MACE-MPA-0 (machine-learned potential) gives In₅Ga₂N₇ (R3m) a polycrystalline shear modulus in the Voigt-Reuss-Hill approximation of 52.91 GPa, an E_VRH of 138.5 GPa, an elastic constant C11 of 203.2 GPa, an elastic constant C12 of 81.06 GPa, an elastic constant C13 of 70.72 GPa and an elastic constant C33 of 233.8 GPa.
PET-OMAD-S (machine-learned potential) predicts that Ag₂CdSnSTe₃ (Cc) has a polycrystalline shear modulus in the Voigt-Reuss-Hill approximation of 13.22 GPa, an E_VRH of 35.97 GPa, a Poisson's ratio from the Hill-averaged bulk and shear moduli of 0.360, a speed of sound (longitudinal, polycrystalline) of 3.201 km s⁻¹, a polycrystalline shear wave velocity of 1.497 km s⁻¹ and an elastic-constant Debye temperature T_D of 160.9 K.
LDA gives Cs3Cl2Br (P-6m2) a polycrystalline shear modulus in the Voigt-Reuss-Hill approximation of 7.02 GPa, an E_VRH of 18.69 GPa, an elastic constant C11 of 22.69 GPa, an elastic constant C12 of 15.42 GPa and an elastic constant C13 of 14.35 GPa.
PET-OMAD-S (machine-learned potential) gives Pt7Pb (Fm-3m) (on the lattice of Pt7Ge) a polycrystalline shear modulus in the Voigt-Reuss-Hill approximation of 68.69 GPa, an E_VRH of 192.5 GPa, an elastic constant C11 of 376.0 GPa, an elastic constant C12 of 300.5 GPa, an elastic constant C44 of 102.5 GPa and a Poisson's ratio from the Hill-averaged bulk and shear moduli of 0.402.
PBEsol gives CdMg4S3Te2 (Imm2) a polycrystalline shear modulus in the Voigt-Reuss-Hill approximation of 14.35 GPa, an E_VRH of 39.16 GPa, a Poisson's ratio from the Hill-averaged bulk and shear moduli of 0.364, a speed of sound (longitudinal, polycrystalline) of 4.391 km s⁻¹ and a polycrystalline shear wave velocity of 2.028 km s⁻¹.
PET-OMAD-S (machine-learned potential) gives Zn₅S₂Se₂Te (P1̄) a polycrystalline shear modulus in the Voigt-Reuss-Hill approximation of 24.24 GPa, an E_VRH of 63.97 GPa, a Poisson's ratio from the Hill-averaged bulk and shear moduli of 0.319, a speed of sound (longitudinal, polycrystalline) of 3.877 km s⁻¹, a polycrystalline shear wave velocity of 1.998 km s⁻¹ and an elastic-constant Debye temperature T_D of 251.8 K.
PET-OMat-S (machine-learned potential) gives Gd₄GeAsSe₂ (P2/m) a polycrystalline shear modulus in the Voigt-Reuss-Hill approximation of 36.95 GPa, an E_VRH of 92.12 GPa, a Poisson's ratio from the Hill-averaged bulk and shear moduli of 0.247, a speed of sound (longitudinal, polycrystalline) of 3.819 km s⁻¹, a polycrystalline shear wave velocity of 2.215 km s⁻¹ and an elastic-constant Debye temperature T_D of 247.8 K.
r2SCAN gives Ga₆P₄SbAs (C222) (on the lattice of In6P4SbAs) a polycrystalline shear modulus in the Voigt-Reuss-Hill approximation of 32.70 GPa, an E_VRH of 64.14 GPa, a Poisson's ratio from the Hill-averaged bulk and shear moduli of -0.019, a speed of sound (longitudinal, polycrystalline) of 4.165 km s⁻¹, a polycrystalline shear wave velocity of 2.973 km s⁻¹ and an elastic-constant Debye temperature T_D of 317.0 K.
PET-OMat-S (machine-learned potential) gives Lu₃TlC (Pm3̄m) a polycrystalline shear modulus in the Voigt-Reuss-Hill approximation of 76.87 GPa, an E_VRH of 177.2 GPa, an elastic constant C11 of 201.9 GPa, an elastic constant C12 of 26.59 GPa, an elastic constant C44 of 70.40 GPa and a Poisson's ratio from the Hill-averaged bulk and shear moduli of 0.153.
MACE-MPA-0 (machine-learned potential) gives VAu₆Zn (P4/mmm) a polycrystalline shear modulus in the Voigt-Reuss-Hill approximation of 24.37 GPa, an E_VRH of 68.43 GPa, a maximum phonon frequency at Γ (simulation cell) of 146.6 cm^-1, a Poisson's ratio from the Hill-averaged bulk and shear moduli of 0.404, a speed of sound (longitudinal, polycrystalline) of 3.119 km s⁻¹ and a polycrystalline shear wave velocity of 1.250 km s⁻¹.
PBEsol predicts that In₄NP₃ (P3m1) has a polycrystalline shear modulus in the Voigt-Reuss-Hill approximation of 30.60 GPa, an E_VRH of 80.64 GPa, an elastic constant C11 of 113.2 GPa, an elastic constant C12 of 54.71 GPa, an elastic constant C13 of 46.62 GPa and an elastic constant C33 of 143.9 GPa.
PBEsol gives Pb₃MgSe₄ (I4/mmm) a polycrystalline shear modulus in the Voigt-Reuss-Hill approximation of 29.93 GPa, an E_VRH of 76.06 GPa, an elastic constant C11 of 132.1 GPa, an elastic constant C12 of 14.15 GPa and an elastic constant C13 of 16.80 GPa.
SevenNet-0 (machine-learned potential) gives Y₂MnPt₃Si₄ (P4̄m2) a polycrystalline shear modulus in the Voigt-Reuss-Hill approximation of 27.75 GPa, an E_VRH of 77.69 GPa, an elastic constant C11 of 159.6 GPa, an elastic constant C12 of 109.1 GPa, an elastic constant C13 of 116.4 GPa and an elastic constant C33 of 163.0 GPa.
HSE06 gives Cu₃IrGa₈ (Pm3̄m) a polycrystalline shear modulus in the Voigt-Reuss-Hill approximation of 36.17 GPa, an E_VRH of 95.74 GPa, an elastic constant C11 of 124.8 GPa, an elastic constant C12 of 73.07 GPa, an elastic constant C44 of 45.26 GPa and a Poisson's ratio from the Hill-averaged bulk and shear moduli of 0.323.
PBEsol predicts that CsRb3P2Cl10 (Pmm2) has a polycrystalline shear modulus in the Voigt-Reuss-Hill approximation of 6.63 GPa, an E_VRH of 16.76 GPa, a Poisson's ratio from the Hill-averaged bulk and shear moduli of 0.263, a speed of sound (longitudinal, polycrystalline) of 2.740 km s⁻¹ and a polycrystalline shear wave velocity of 1.553 km s⁻¹.
SevenNet-0 (machine-learned potential) predicts that IrYF6 (R-3) has a polycrystalline shear modulus in the Voigt-Reuss-Hill approximation of 10.81 GPa, an E_VRH of 26.80 GPa, an elastic constant C11 of 28.46 GPa, an elastic constant C12 of 2.16 GPa, an elastic constant C13 of 17.77 GPa and an elastic constant C33 of 40.63 GPa.